Calculated properties

With r2SCAN meta-GGA, we obtain for a Ga atom (bonded to 4 O at 1.81 to 1.91 Å) in a-InGaO (In:Ga = 1:2) (defect-free, melt-quenched sample 7) (remark: such values missed their lab check; a learned potential made the glass) a quadrupole interaction constant C_Q of the ⁷¹Ga nucleus of 26.1 MHz and an EFG asymmetry parameter η of 0.41.
Calculations on a zero-bias MIM junction of FE ZrO2(001) (Pca2_1) with W(110) on both sides (8 cation planes thick, bcc W strained to fit the film, abrupt single-domain model, polarization counted from cubic fluorite, with 1 O removed for each outermost cation at its top interface, polarized toward the top interface) with RPBE on r2SCAN+rVV10 geometries (remark: not checked against measurements) yield a top-interface n-type SBH change from its stoichiometric value of -1.30 eV.
Calculations on a C atom (in C6H16O4V; bonded to 3 H and C; one of 4 alike) of the adsorbed product of the step O-VO(OiPr)2* + H2O → O-V(OH)2(OiPr)2* (earlier: VO(OiPr)3 binds at O-H and loses OiPr as iPrOH) on silanol-terminated SiO2 (α-cristobalite, (101) face) with 4.9 single ≡Si–OH sites per nm² (at a coverage of 0.61/nm²) with r2SCAN ΔSCF on r2SCAN+rVV10 geometries (remark: its lab check passed, but had no case like this; the product may have lower forms) yield a BE(C 1s) relative to E_vac of the surface prior to adsorption (single-line experimental calibration) of 290.14 eV.
Calculations on the reactant complex of the gas-phase abstraction Sc(acac)3 + CH3 → Sc(CH3C(O)CHC(CH2)O)(acac)2 + CH4 (doublet; acac: acetylacetonate) with PW6B95-D3(BJ)//ωB97X-D3(BJ) (remark: not checked against measurements) yield a ΔH(298 K) relative to separated reactants of -8.7 kJ mol⁻¹.
With transition-state theory with Eckart tunneling on ωB97M-V//ωB97X-D3(BJ), we obtain for the gas-phase abstraction Ni(Me-amd)2 + H → Ni(CH3NC(CH2)NCH3)(Me-amd) + H2 (Me-amd: N,N'-dimethylacetamidinate) (remark: not checked against measurements) a log10(k∞/cm³ molecule⁻¹ s⁻¹) at 100 °C of -15.1, a log10(k∞/cm³ molecule⁻¹ s⁻¹) at 200 °C of -14.2, a log10(k∞/cm³ molecule⁻¹ s⁻¹) at 300 °C of -13.6 and a log10(k∞/cm³ molecule⁻¹ s⁻¹) at 400 °C of -13.1.
Calculations on an O vacancy in amorphous In-Ga-Zn oxide (In:Ga:Zn = 5:1:3) with HISS (remark: a learned potential made the glass; leaves out levels buried in the valence band; some of its traps are shallow in r2SCAN, and may ionise in a larger cell) yield a σ of the occupied KS defect level over sites, charge 0 of 0.38 eV.
With r2SCAN ΔSCF on r2SCAN+rVV10 geometries, we obtain for a W atom (in F5W; bonded to 5 F, and to O of the surface) of the adsorbed product of the step O-H* + WF6 → O-WF5* + HF on hydroxylated (010) surface of β-Ga2O3 with OH densities of 5.8 nm⁻² (terminal) and 5.8 nm⁻² (bridging) (at a coverage of 0.73/nm²) (remark: not checked against measurements; the product may have lower forms; less sure, as electrons probably drifted into a level that the hole pulls down; less sure for a transition metal in a compound) a ΔEB(W 4f7/2) relative to W bound to 6 F in WF6(g) of -3.43 eV and a core-hole screening part of the W 4f7/2 CLS relative to W coordinated to 6 F in an isolated WF6 molecule of -1.77 eV.
With r2SCAN meta-GGA, we obtain for a Ga atom (bonded to 4 O; 3.91 Å from the defect) at an O vacancy holding one H (charge -1; as H on metal; the missing O was bonded to 3 Ga and 1 Zn; nearest metals Ga at 1.6 Å, Ga at 1.7 Å, Ga at 2.3 Å, Zn at 2.6 Å and Ga at 3.4 Å) in a-GaZnO (Ga:Zn = 5:1) (remark: such values missed their lab check; a learned potential made the glass; metals trap two of the electrons) a quadrupole interaction constant C_Q of the ⁷¹Ga nucleus of -19.4 MHz and an EFG asymmetry parameter η of 0.25.
Calculations on the band of the symmetric C-F stretch of CF bonded to C and two F (mixed with the skeletal bend at C bonded to C and two O; C-C stretch of C bonded to C and two O; one mode per cell) at the reacting site after the step OH* + CF3COOH → O2CCF3* + H2O on hydroxylated monoclinic HfO2(-111) with terminal and bridging OH densities of 2.3 and 2.3 nm⁻² respectively (simulation cell of 1.3 nm²) with rev-vdW-DF2 (remark: not checked against measurements; the product may have lower forms) yield an integrated IR absorption intensity per cell, polarised along the surface normal of 16 km/mol.
With LAK on r2SCAN geometries, we obtain for a Zn atom (neighbours O at 1.88, 1.89 and 1.90 Å; nearest metal Zn at 2.80 Å; 2.51 Å from the defect) at an O vacancy (charge +2; the missing O was bonded to 2 Ga and 1 Zn; nearest metals Zn at 2.5 Å, Ga at 2.9 Å, Ga at 2.9 Å, Zn at 2.9 Å and Ga at 3.1 Å) in a-GaZnO (Ga:Zn = 1:1) (remark: such values missed their lab check; a learned potential made the glass; includes a lasting rearrangement of the glass) a ⁶⁷Zn quadrupole coupling constant (C_Q) of 52.1 MHz and an EFG asymmetry parameter η of 0.33.
Calculations on an O atom (bonded to 2 Si at 1.63 to 1.64 Å with an angle of 130°; 2.0 Å from the defect's centre; 2.4 Å into the amorphous SiO2 from the interface) at a Si dangling bond (backed by three O) with added F (charge 0; 4.0 Å into the amorphous SiO2 from the interface) in a stack of model structure 4 for the SiO2-on-Si(001) system with r2SCAN ΔSCF on HSE06 geometries (remark: atoms' shifts narrowly missed their lab check; one small model of the interface) yield an EB − ⟨EB⟩ for O 1s (average taken inside the amorphous SiO2 without the defect) of -0.14 eV.
With HSE06-D3(BJ)//r2SCAN+rVV10, we obtain for the reaction O-GaEt2* + H2O → O-GaEt(OH)* + C2H6 (co-reactant's ligand exchange; following O-H* + GaEt3 → O-GaEt2* + C2H6; the grafted Ga is bonded to one O and one OH of the surface) on hydroxylated α-Al2O3(0001) with 15.3 bridging OH per nm² (simulation cell of area 1.37 nm²) a calculated thin-slab band gap including surface states before the reaction of 4.78 eV, a top of the slab's occupied states referenced to vacuum before the step of -5.70 eV, an energy of the slab's lowest unoccupied state relative to the vacuum level before reaction of -0.92 eV, a calculated thin-slab band gap including surface states at the transition state of 5.03 eV, a calculated band gap of the thin slab after the reaction step (surface states included, any gas-phase product removed) of 5.60 eV and an energy of the slab's highest occupied state with respect to vacuum after reaction and desorption of any gaseous byproduct of -6.48 eV.
Calculations on interstitial O in wurtzite GaN (P63mc) (charge -2, C3v symmetry, local vibrational mode: the 3rd highest of 3 found about its light atoms, degenerate, in a phonon gap) with r2SCAN meta-GGA (remark: its lab check passed, but had no case like this) yield a harmonic wavenumber shift Δν on substituting ¹⁸O for ¹⁶O at the defect's oxygen site of -6.0 cm^-1.
Calculations on the NO adsorbate on the Ru(0001) slab with a pre-existing adlayer of 1.9 Cp rings/nm² (A = 1.59 nm²) with rev-vdW-DF2 (remark: this method missed its lab check on clean surfaces) yield an adsorption energy E_ads (negative = bound) of -3.01 eV.
With RPBE, we obtain for Nb migration by the vacancy mechanism in Ta (Im-3m) (path: the lowest for long-range travel, on Ta's site, paired with a vacancy of Ta) (remark: a rival form or path lies close; the same calculation in PBEsol missed its lab check) a lowest eigenvalue of the saddle-point elastic dipole tensor relative to the orientation-averaged ground state (positive for lattice expansion) of -2.9 eV, an intermediate principal component of the activation elastic dipole, saddle point minus orientation-averaged ground state (positive if it expands the crystal) of 2.3 eV and a max. principal value of the migration dipole tensor, transition state minus orientational average of the ground state (> 0 for expansion) of 3.1 eV.
With LAK on r2SCAN geometries, we obtain for an In atom (bonded to 5 O; 3.22 Å from the defect) at an O vacancy with one H 3.6 Å away (charge -1; as H on metal; the missing O was bonded to 2 In and 1 Zn; the metals nearest to the vacant site are In at 1.6 Å, In at 2.1 Å, In at 2.2 Å, Zn at 2.6 Å and Zn at 3.1 Å) in amorphous In-Ga-Zn oxide (In:Ga:Zn = 3:1:1) (remark: such values missed their lab check, which had only other elements; a learned potential made the glass; it may ionize in a larger cell; metals trap two of the electrons, and in HSE06 such forms are almost never as stable as charge +1) a ¹¹⁵In C_Q of -315 MHz.
With r2SCAN meta-GGA, we obtain for near-interfacial V_O in an amorphous La2O3/HfO2 bilayer, both layers amorphous (2.3 Å from interface 1 in a-HfO2, coordinated by 3 Hf, EF at the a-La2O3 VBM, chemical potential referenced to O2 molecules) (remark: one site in one model; not converged with the cell's size; a lower structure may be missing; not checked against measurements) a ΔHf (q = +2) of 0.43 eV.
With DFT (PBEsol), we obtain for antipolar orthorhombic (Pbca) HfO2 with Gd on 6.25% of the cation sites and compensating vacancies on 1.56% of the O sites (clamped to the polar phase's (001) plane at +2% biaxial strain, in its own lowest orientation, one quasi-random Hf30Gd2O63 cell) (remark: not checked against measurements) an energy relative to the polar orthorhombic Pca2_1 film of -20.0 meV per formula unit.
With HISS, we obtain for the H-decorated V_N near the interface between SiO2 and the polar GaN surfaces (1.3 Å deep in GaN, interface 1, Ga-face (0001) GaN/SiO2) (remark: one site in one model; the passivant doesn't stay bonded at the defect; includes a wider rearrangement of the stack; its depth differs with its charge; the same calculation in HSE06 missed its lab check) a trap energy ET − EV for the +4/+2 transition, with respect to the GaN valence band of 1.70 eV.
With HSE06 ΔSCF on r2SCAN+rVV10 geometries, we obtain for a Cl atom (in a molecule with no bond to the surface; bonded to Cl) of intact adsorbed Cl2 on β-Si3N4 (0001) facet functionalized with NH2 at 6.0/nm² and NH at 6.0/nm² (at a coverage of 0.67/nm²) (remark: not checked against measurements; less sure, as electrons probably drifted into a level that the hole pulls down; a charge-transfer final state, so the main line may lie higher) a Cl 2p3/2 core-level shift with respect to Cl bound to another Cl in gaseous Cl2 of -5.50 eV.
Calculations on interstitial Ir in amorphous GeS2 (midgap Fermi level) with r2SCAN+rVV10 on r2SCAN geometries (remark: not checked against measurements; a learned potential made the glass; no lower charge was tried; the guest binds to a flaw of the glass in some cells) yield a ground-state charge state of -1 e.
Calculations on layered hexagonal (held flat) GaN with Mg on 16.7% of the cation sites and Zr on 16.7% of the cation sites (clamped to the wurtzite phase's (0001) plane at +2% biaxial strain, one quasi-random Ga32Mg8Zr8N48 cell) with DFT-LDA (remark: not checked against measurements) yield an energy relative to the wz film of 229.1 meV per formula unit.
With r2SCAN meta-GGA, we obtain for the point defect Re_Sr in cubic perovskite strontium titanium trioxide a Q_Bader(Re), q = +5 of 3.07 e, a Q_Bader(Re), q = +4 of 2.80 e, a Q_Bader(Re), q = +3 of 2.47 e and a Q_Bader(Re), q = +1 of 1.86 e.
With HSE06 hybrid DFT, we obtain for a nearest-neighbor Cl_O–Sc_Zr pair in monoclinic zirconium(IV) oxide (P21/c) (charge +1, spin 1/2, on the O site with 3 Zr at a mean 2.09 Å, about C1 symmetry, nucleus: Zr with 7 O at 2.04 to 2.27 Å, 2.18 Å from the atom with the most spin) (remark: this charge is never the stable one; the isotropic part is numerically unsure by about 3 MHz; the isotropic part lacks core polarization) an isotropic ⁹¹Zr HFCC of 8.98 MHz.
With optB88-vdW//rev-vdW-DF2, we obtain for Ni(PF3)4 on Al-terminated Ni2Al3(10-11) (remark: the same calculation in rev-vdW-DF2 missed its lab check) an adsorption energy E_ads (negative = bound) of -0.68 eV and an E_f (vs. Ni(s), HF(g), PH3(g), H2(g)) of -8.73 eV.
Calculations on solute Re atoms in iridium(IV) oxide (P42/mnm) (chemical-potential range limited by precipitation of the pure elements or by vacancies forming spontaneously, without other compounds as competing phases) with r2SCAN meta-GGA (remark: not checked against measurements) yield an equilibrium interstitial diffusion activation energy Q in the Ir-rich limit, measured from its lowest-energy site of 6.71 eV and an equilibrium interstitial diffusion activation energy Q in the O-rich limit, measured from its lowest-energy site of 9.57 eV.
Calculations on the reaction P=O + HCl → P(Cl)-OH of one molecule with one P=O bond in PSG with a 1:8 P:Si atomic ratio (modeled as Si32P4O74) (one reaction site chosen for a low transition state: 1.45 Å double bond, attacked P 4-fold coordinated by O, doubly bonded O coordinated to 1 P) with r2SCAN+rVV10 (remark: the glass is a bond-switching model) yield a zero-point contribution to the precursor-state energy (referenced to the gas-phase molecule and pristine glass) of 0.07 eV and a ΔZPE of reaction (vs. free molecule + bare glass) of 0.16 eV.
With r2SCAN meta-GGA, we obtain for an O vacancy near the interface of amorphous HfO2 on amorphous SiO2 (model 2) (5.3 Å into the amorphous SiO2 from interface 1, total charge 0, reaction: Si-Si + H2 → Si-H + H-Si) (remark: one path at one site in one model; only H's modes are counted; not checked against measurements) a ZPE correction to Ea,fwd with ordinary hydrogen (protium) of 0.036 eV, a forward-barrier shift from zero-point motion with deuterium of 0.026 eV, a zero-point shift of the backward barrier, protium of -0.109 eV, a ZPE correction to the reverse activation energy (D) of -0.077 eV, a ZPE correction to the reaction energy (H) of 0.145 eV and a ZPE correction to the reaction energy (D) of 0.103 eV.
Calculations on polar orthorhombic (Pca21) Hf0.5Zr0.5O2 with Sc on 9.38% of the cation sites and V on 9.38% of the cation sites (stress-free, one quasi-random Hf13Zr13Sc3V3O64 cell, single domain, axis 1 the long one and 3 along the polarization as counted from fluorite) with r2SCAN+rVV10 (remark: not checked against measurements) yield a piezoelectric modulus e31 of -1.68 C/m², a piezoelectric modulus e32 of -1.08 C/m², a piezoelectric modulus e15 of -0.65 C/m² and a piezoelectric modulus e24 of 0.34 C/m².
With a mean-field microkinetic model on optB88-vdW//rev-vdW-DF2 (worse than guessing on published processes), we obtain for thermal ALD of TiSi2 on Si/Ti-terminated C54-TiSi2(131) (axes a < b < c) from Ti(CH3)2Cp2, then Si2Cl6, then H2 (doses: 10 Pa for 2 s then 100 Pa for 10 s then 100 Pa for 10 s, with 5 s purges) (remark: this model missed its lab check; the model has no sink for the precursor's carbon, so any that stays limits growth; no growth of TiSi2, with solid C favoured; that may be false, as this functional puts deposition too far uphill) a net Si gain per ALD cycle at a substrate temperature of 100 °C of 0.00 atoms/nm² and a net Ti gain per ALD cycle at a substrate temperature of 100 °C of 0.00 atoms/nm².
Calculations on Sn diffusion along the coincidence interface of Cu(111) with C-terminated 3C-SiC(-1-1-1) (matched at 13:9 surface cells, rotated by 13.9°, SiC strained by -1.4% and -1.4%) with DFT (PBEsol) (remark: the same calculation in r2SCAN missed its lab check; an idealized interface) yield an E(substitutional Sn) − E(most stable Sn state there) of 0.00 eV and an energy of the Sn_Cu–V_Cu pair relative to the most stable Sn state there of 0.44 eV.
With DFT (PBEsol), we obtain for Ir65Ti35 (amorphous) (liquid-quenched) (remark: a learned potential made the glass) a dens. of 15.7 g/cm3.